[RPBE//rev-vdW-DF2] SiH2I2* → SiH2I* + I* over Si-terminated NiSi2(111) in the presence of 5.2 CH2CHCH2 per nm², slab cell with a surface area of 1.15 nm² (remark: the layer has a lower arrangement that the search missed; the barrier may be too high, as the path starts above the reactants' lowest state; the surface itself rearranges; the layer rearranges into a higher form than its reference, and a lower one may exist; the search may have missed a lower arrangement of the layer; only an estimate, as no saddle converged): ETS − E(gas-phase reactant) = 2.95 eV
[r²SCAN+rVV10//rev-vdW-DF2] the reaction Al(CH3)2Cl* → Al(CH3)2* + Cl* on Al-terminated Al3Ta(110) precovered with 8.6 Cl per nm², 1.4 nm² cell (remark: the same calculation in rev-vdW-DF2 missed its lab check on clean surfaces' barriers; the layer has a lower arrangement that the search missed; the surface itself rearranges; the layer rearranges into a higher form than its reference, and a lower one may exist; may include a further rebuilding of the surface): ETS − E(gas-phase reactant) = 1.74 eV
[RPBE//rev-vdW-DF2] surface reaction CH3CH2I_ads → C2H5_ads + I_ads on Mo(110) with 5.3 × 10¹⁴ cm⁻² of preadsorbed I, slab cell with a surface area of 1.12 nm² (remark: any barrier to entering the layer is left out): ETS − E(gas-phase reactant) = 1.30 eV
[r²SCAN+rVV10//rev-vdW-DF2] reaction Ni(Me-amd)2* → Ni(CH3NC(CH3)NCH2)(Me-amd)* + H* on Al/Ni-terminated NiAl(110) precovered with 12.2 Al per nm², 1.64 nm² cell, Me-amd: N,N'-dimethylacetamidinate (remark: the same calculation in rev-vdW-DF2 missed its lab check on clean surfaces' barriers; the surface itself rearranges): ETS − E(gas-phase reactant) = -3.13 eV
[RPBE//rev-vdW-DF2] reaction SiH4* → SiH3* + H* on Ni-terminated δ-Ni2Si(100) (axes b < a < c) precovered with 1.9 (EtCp) per nm², slab cell with a surface area of 1.57 nm² (remark: any barrier to entering the layer is left out; the top lies below the separated reactants or products): ETS − E(gas-phase reactant) = -0.48 eV
[rev-vdW-DF2] hydrogen loss from adsorbed (CH3)3CNH2 ((CH3)3CNH2* → CH3C(CH2)(CH3)NH2* + H*) on the Ru(0001) slab carrying 1.9 preadsorbed C5H4Me groups per nm², slab cell with a surface area of 1.59 nm² (remark: this method missed its lab check on clean surfaces' barriers; any barrier to entering the layer is left out): ETS − E(gas-phase reactant) = -0.40 eV
[RPBE//rev-vdW-DF2] dissociation of adsorbed MoOCl4 into adsorbed MoOCl3 and Cl on H-covered, Si-terminated tetragonal MoSi2(112) (7.3 H nm⁻²), slab cell with a surface area of 1.24 nm² (remark: the saddle has no imaginary mode on a rigid slab; the surface itself rearranges; the layer rearranges into a higher form than its reference, and a lower one may exist; any barrier to entering the layer is left out): ETS − E(gas-phase reactant) = -0.36 eV
[optB88-vdW//rev-vdW-DF2] the reaction Si3H8* → SiH3SiHSiH3* + H* on Ru/Si-terminated CsCl-type RuSi(110) precovered with 2.1 tmm per nm², 0.97 nm² cell, tmm: trimethylenemethane (remark: the same calculation in rev-vdW-DF2 missed its lab check on clean surfaces' barriers; the barrier may be far too high, as the path may not begin at the reactant's lowest pose): ETS − E(gas-phase reactant) = -2.14 eV
[r²SCAN+rVV10//rev-vdW-DF2] the reaction SiH4* → SiH3* + H* on Si-terminated tetragonal WSi2(112) precovered with 14.5 O per nm², 1.24 nm² cell (remark: the same calculation in rev-vdW-DF2 missed its lab check on clean surfaces' barriers; the layer has a lower arrangement that the search missed; the barrier may be too high, as the path starts above the reactants' lowest state; the surface itself rearranges; the layer rearranges into a higher form than its reference, and a lower one may exist; may include a further rebuilding of the surface): ETS − E(gas-phase reactant) = 1.88 eV
[RPBE//rev-vdW-DF2] reaction Rh(CH2CHCHCH2)(Cp)* → Rh(cyclo[CCHCHCHCH])(CH2CHCHCH2)* + H* on Rh(111) precovered with 7.6 CO per nm², slab cell with a surface area of 1.57 nm² (remark: the barrier may be too low, as DFT didn't follow the whole path): ETS − E(gas-phase reactant) = 1.92 eV, transition-state energy relative to that on the clean surface, both referenced to the gas phase = 1.80 eV
[rev-vdW-DF2] the reaction RuH2(PF3)4* → RuH2(PF3)3* + PF3* on Al-terminated RuAl(100) precovered with 4.3 C2H5 per nm², 1.61 nm² cell (remark: this method missed its lab check on clean surfaces' barriers; the barrier may be too high, as the path starts above the reactants' lowest state): ETS − E(gas-phase reactant) = 1.01 eV
[rev-vdW-DF2] dissociation of adsorbed Al(CH3)3 into adsorbed Al(CH3)2 and CH3 on the Al/Rh-terminated RhAl(110) surface bearing 11.9 F atoms per nm², slab cell with a surface area of 1.01 nm² (remark: this method missed its lab check on clean surfaces' barriers; the layer has a lower arrangement that the search missed; the saddle has no imaginary mode on a rigid slab; the surface itself rearranges; counts from the reactant's rearranged layer; may include a further rebuilding of the surface): ETS − E(gas-phase reactant) = -1.86 eV
[RPBE//rev-vdW-DF2] the reaction Ir(CH2CHCH2)(CO)3* → Ir(CH2CHCH2)(CO)2* + CO* on Ir(211) precovered with 7.7 CO per nm², 1.82 nm² cell: ETS − E(gas-phase reactant) = 1.13 eV
[r²SCAN+rVV10//rev-vdW-DF2] SiCl4* → SiCl3* + Cl* on the Si-terminated CoSi2(111) surface with 3.4 acac/nm² preadsorbed, 1.49 nm² cell, acac: acetylacetonate (remark: the same calculation in rev-vdW-DF2 missed its lab check on clean surfaces' barriers; the layer has a lower arrangement that the search missed; the barrier may be too high, as the path starts above the reactants' lowest state; the surface itself rearranges; counts from the reactant's rearranged layer; the top may be too high, as its layer is in a higher form than the reactant's; the barrier may be too low, as DFT didn't follow the whole path): ETS − E(gas-phase reactant) = 1.96 eV
[rev-vdW-DF2] H elimination from adsorbed SiH3N(CH3)2 to adsorbed SiH2N(CH3)2 on Si-terminated IrSi(011) (lattice axes b < a < c) carrying 5.1 F/nm², slab cell with a surface area of 1.57 nm² (remark: this method missed its lab check on clean surfaces' barriers; any barrier to entering the layer is left out; only an estimate, as no saddle converged): ETS − E(gas-phase reactant) = -0.99 eV
[rev-vdW-DF2] surface reaction SiI3CH3(ads) → SiI2CH3(ads) + I(ads) on ScSi(010) with mixed Sc/Si termination (c < a < b) (remark: this method missed its lab check; it probably has a faster way to split; an earlier saddle may be higher; a reactant or product has no intact minimum): ETS − E(gas-phase reactant) = -2.83 eV